1. α-cristobalite SiO2(101) with 4.9 Q³ silanols/nm², N atom (in C6H15HfN2; bonded to 2 C and Hf; accepting an H bond from O) of the adsorbed product of the step O-Hf(NEtMe)3* → O-Hf(NEtMe)(NMeCHMe)* + HNEtMe (earlier: Hf(NEtMe)4 binds at O-H and loses NEtMe as HNEtMe), adsorbed at an areal density of 0.61/nm²: r²SCAN+rVV10 (remark: the product may have lower forms) bonded N–C distance 1.47 Å, bonded N–Hf distance 2.12 Å, H···A distance as acceptor A in O–H···A 1.55 Å, height h above the top non-H atom of the adsorbate-free slab 1.6 Å